r²SCAN+rVV10 gives the (331) antifluorite lithium telluride surface a surface formation energy of 0.43 J m-2.